Simulation summary

TPSS gives the (0001) surface of ilmenite-type ZnTiO3 (space group R-3) (9.4 Å film) a calculated smallest direct gap of 3.335 eV. As measured, bulk ZnTiO3 (R-3) has a band gap of 3.06 eV.